Formula & Space group & Case & Functional & Remark & Result \\
\hline
wurtzite-stannite Cu$_{2}$CdSiS$_{4}$ & - & tantalum atom occupying a copper lattice site (Ta$_{Cu}$), 1 in every 8 substituted & Hartree-Fock & - & net spin magnetization integrated over the cell 2 Bohr magnetons; maximum site-projected spin moment 1.045 Bohr magnetons \\
stillwellite-type PbBPO$_{5}$ & - & neutral native phosphorus interstitial (P$_{i}$), 24 atoms per supercell & optB86b-vdW & - & net spin magnetization integrated over the cell 1 Bohr magnetons; maximum site-projected spin moment 0.266 Bohr magnetons \\
Ga$_{2}$S$_{2}$Te & I4$_{1}$md & antimony atom occupying a tellurium lattice site (Sb$_{Te}$), 1 in every 8 substituted & r2SCAN & - & net spin magnetization integrated over the cell 1 Bohr magnetons; maximum site-projected spin moment 0.378 Bohr magnetons \\
MgZn$_{2}$Te$_{3}$ & Cmc2$_{1}$ & neutral zinc vacancy (V$_{Zn}$) (site 1 of 2), 24 atoms per supercell & PBEsol & doubtful: it relaxed to a cell whose proportions differ from the given one's by over 8% & net spin magnetization integrated over the cell 0.273 Bohr magnetons; maximum site-projected spin moment 0.044 Bohr magnetons \\
N$_{2}$H$_{3}$I$_{3}$ & P2$_{1}$/m & neutral hydrogen vacancy (V$_{H}$) (site 1 of 2), 32 atoms per supercell & rev-vdW-DF2 & - & net spin magnetization integrated over the cell 1 Bohr magnetons; maximum site-projected spin moment 0.376 Bohr magnetons \\
ordered Hf$_{0.5}$Zr$_{0.5}$O$_{2}$ & I4$_{1}$md & bismuth atom occupying a hafnium lattice site (Bi$_{Hf}$), 1 in every 4 substituted & r2SCAN & - & net spin magnetization integrated over the cell 1 Bohr magnetons; maximum site-projected spin moment 0.154 Bohr magnetons \\
orthorhombic BeSiN$_{2}$ & Pna2$_{1}$ & molybdenum atom occupying a silicon lattice site (Mo$_{Si}$), 1 in every 8 substituted & r2SCAN & - & net spin magnetization integrated over the cell 2 Bohr magnetons \\
BaCdP2O7 & P-1 & neutral P-on-Cd antisite, 44-atom cell & LDA & - & net spin magnetization integrated over the cell 1 Bohr magnetons; maximum site-projected spin moment 0.703 Bohr magnetons \\